Computed values

When I_Te (site 1 of 2) in Zn7CdS6Te2 (P3m1) (25% I doping) is calculated with OFR2 (remark: doubtful: the moment doesn't fit the electron count, so bands are partly filled on this k-mesh), the total spin moment ms of the cell is 0.778 Bohr magnetons and the largest atomic spin magnetic moment is 0.198 Bohr magnetons. When a neutral Cu-on-Sn antisite (site 1 of 3) in Au2Cu3InSn6 (P-3m1) (36-atom cell, from the pure elements) is calculated with DFT-PBEsol, the formation enthalpy is 0.3 eV. When the (001) facet of Ru5Sc6Ge (Immm) (20.2-Å-thick slab) is calculated with r2SCAN+D3(BJ)-ATM+SOC, the work function is 4.0 eV. We ran DFT-HSE06 on the (010) surface of Pt5Cu7 (C2/m) (8.1 Å film) and found that its computed VBM–CBM gap is 0.0 eV. When Ga_As (4-fold site) in NiCoLaAs2 (Cmme) (sublattice concentration 1/12) is calculated with r2SCAN-L, the density of states within about 0.4 eV of the Fermi energy is 0.692 states/eV per atom. When Si substituting for Al in HfNb2Al2 (P4/mbm) (1 in 12) is calculated with DFT-HSE06, the density of states within about 0.4 eV of the Fermi energy is 0.439 states/eV per atom. When a two-dimensional (2D) nanosheet of LuH2Br is calculated with r2SCAN+rVV10, the IP is 4.9 eV. We ran DFT-PBEsol on Mg_Pt in L12 Pt3Mn (Pm-3m) (sublattice concentration 1/24) and found that its lattice constant a is 3.875 Å, its ⟨dNN⟩ (dopant site, 12-fold coordination) is 2.739 Å and its volume change per atom is 0.167 %. We ran DFT-HSE06 on Ag substituting for Pt in Sc3Ru2Pt (P-3m1) (1 in 6) and found that its density of states within about 0.4 eV of the Fermi energy is 0.318 states/eV per atom. When the (110) facet of PtRh2Ru (P4mm) (3.8-Å-thick slab) is calculated with DFT-PBEsol, the work function is 5.4 eV. We ran DFT-PBEsol on neutral O_i in AlAg (C2/m) (supercell size: 24 atoms) and found that its density of states within about 0.4 eV of the Fermi energy is 0.261 states/eV per atom. We ran r2SCAN+rVV10 on a neutral Fe-on-Sn antisite in TaMnFeSn (F-43m) (32-atom cell) (remark: doubtful: the moment doesn't fit the electron count, so bands are partly filled on this k-mesh) and found that its total spin moment ms of the cell is 38.96 Bohr magnetons and its largest atomic spin magnetic moment is 3.111 Bohr magnetons.